Simulation summary

With GGA-PBEsol, we obtain for CdFe2O4 (I41/amd) a cell parameter a of 6.020 Å, a c lattice constant of 8.942 Å, a calculated density of 5.905 g/cm^3 and an average nearest-neighbor distance of 2.015 Å. In the lab, CdFe2O4 (cubic spinel, Fd-3m) shows a density of 5.898 g/cm³ (ceramic, 298 K, X-ray density).